Calculated properties

- MoHf2Ba3O9 in C2/m: r2SCAN+U mean electron mass 0.85 m_e
- ZnErCsTe3 in Cmcm: r2SCAN+rVV10 mean electron mass 0.50 m_e
- Se in C222_1: r2SCAN+rVV10 mean electron mass 0.90 m_e
- CuH3IO6·H2O in P212121: r2SCAN+rVV10 mean electron mass 9.70 m_e
- RhAg4F7 in F-43m: r2SCAN mean electron mass 0.68 m_e
- GaFrH3 in C2/m: r2SCAN mean electron mass 0.41 m_e
- RbBa(CO3)F in P-6m2: r2SCAN mean electron mass 0.59 m_e
- CuLa3SiS7 in P6_3: r2SCAN mean electron mass 1.10 m_e